PBEsol on rescaled r2SCAN geometries run on TaN in P-6m2, free-standing 0.73 nm diameter [10-10] nanowire, 20 atoms per repeat, as Ta10N10 (remark: not checked against measurements) finished: formation energy per atom relative to the parent bulk crystal at 0 K = 1.289 eV per atom, effective surface energy γ_eff at 0 K (excess energy per nominal area) = 3.55 J/m^2
r2SCAN + spin-orbit coupling run on YB4 in P4/mbm, r2SCAN structure finished: G/A (ballistic) across (001) = 0.329 ×10¹⁵ S/m², G/A (ballistic) across (100) = 0.206 ×10¹⁵ S/m², G/A (ballistic) across (110) = 0.200 ×10¹⁵ S/m², G/A (ballistic) across (101) = 0.298 ×10¹⁵ S/m², G/A (ballistic) across (111) = 0.279 ×10¹⁵ S/m²
transition-state theory on ωB97M(2)//PBE0-D3(BJ) run on gas-phase reaction TiH(NEtMe)3 → Ti(NEtMe)2 + HNEtMe (remark: not checked against measurements; the saddle lies below the separated products; the program warned about an electronic state; the products need a change of spin) finished: base-10 logarithm of the high-pressure limiting rate constant (in s⁻¹) at 200 °C = -9.4, base-10 logarithm of the high-pressure limiting rate constant (in s⁻¹) at 300 °C = -5.4, base-10 logarithm of the high-pressure limiting rate constant (in s⁻¹) at 400 °C = -2.6
ωB97M-V//ωB97X-D3(BJ) run on gas-phase dissociation RhCp(OH2)⁺ → RhCp + H2O⁺ (remark: not checked against measurements) finished: E_diss at 0 K = 7.17 eV
DFT-PBEsol run on α-cristobalite SiO2(101) with 4.9 single silanols per nm², band of the Si-O stretch of OH bonded to Si (mixed with the motion of the slab's own bonds; the higher in wavenumber of 2 such; one mode per cell) at the reacting site after the step O-H* + SiMe2(NMe2)2 → O-SiMe(NMe2)2* + CH4, 1.6 nm² cell (remark: not checked against measurements; the product may have lower forms) finished: integrated IR absorption intensity per cell, polarised along the surface normal = 27 km/mol
optB88-vdW//rev-vdW-DF2 run on CH3CH2CH* → CH3CH2C* + H* on Ni/Si-terminated NiSi(111) (remark: not checked against measurements) finished: ΔEr (each adsorbed species calculated separately) = 0.04 eV
r2SCAN+rVV10 run on perovskite-phase SrTiO3, (111) film, 0% epitaxial strain, R3c structure, pseudocubic cell with a ≤ b ≤ c (remark: this method missed its lab check; functionals disagree on whether it's polar; the cell is polar, so this may be a frozen ferroelectric's response; its symmetry isn't settled; r2SCAN+rVV10 missed a lab check of how strain shifts anatase's soft mode; omits the quantum motion that keeps real SrTiO3 non-polar) finished: soft phonon frequency for polarization along a = 18 1/cm, polar soft-mode frequency ωSM along b = 18 1/cm, soft-mode frequency along the c axis = 18 1/cm, ratio of the soft-mode dielectric strength to the ionic permittivity along a = 0.34, relative weight of the soft mode in the phonon part of the permittivity (E ∥ b) = 0.38, Δε_soft/ε_ion along c = 0.38
ωB97X-D3(BJ) run on gaseous MoO2(SiCl3)F (remark: a species has a lower, rearranged form) finished: dipole moment = 0.89 D
ωB97X-D3(BJ) run on gaseous WOCl2, name: dichlorooxotungsten (remark: a ground state's spin is unsure) finished: R_W–O = 1.673 angstrom, W–Cl distance (center to ligand) = 2.274 angstrom, Cl–W–Cl angle = 122 deg, ∠Cl–W–O = 119 deg
TASK on r2SCAN+rVV10 geometries run on 2H-MoS2 (space group P63/mmc) doped with 2.3×10²¹ cm⁻³ arsenic occupying 6.25% of the sulfur sites, layered bulk, periodic dopants (q = 0), undoped r2SCAN+rVV10 cell, w/o SOC (remark: the same calculation in HSE06 missed its lab check; the band is ill-defined at some k-points; the mass is rough, as the band is strongly mixed) finished: free-hole optical mass m_opt = 0.982 mₑ, plasma energy Ep without background dielectric screening = 1.80 eV
rev-vdW-DF2 run on reaction 6 Al(C2H5)3(g) + 1/2 [ScCl3]2(g) → Al3Sc(s) + 3 Al(C2H5)2Cl(g) + 12 C2H4(g) + 6 H2(g) (remark: this method missed its lab check, putting depositions too far uphill) finished: reaction energy (electronic) = 10.41 eV, thermodynamic driving force as ΔG of reaction at 200 °C, each gas at 1 bar = -0.09 eV, thermodynamic driving force as ΔG of reaction at 300 °C, each gas at 1 bar = -1.93 eV, thermodynamic driving force as ΔG of reaction at 400 °C, each gas at 1 bar = -3.76 eV
transition-state theory on HSE06-D3(BJ)//r2SCAN+rVV10 run on amorphous Al2O3 with 7.2 OH per nm², reaction O-[C2H5]* + MoO2Cl2 → O-MoO2Cl* + [C2H5]Cl at a full inhibitor layer of iodoethane (bound by EtI + H* → C2H5* + HI; 4.5 per nm²), 1.11 nm² cell, gas at 10 Pa (remark: not checked against measurements; from a constrained structure, not a true saddle; one patch of a glass that a learned potential made; the slab has a lower form; with estimated vibrations) finished: common logarithm of the forward reaction rate coefficient (per second, from the adsorbed state) at 400 °C = 0.0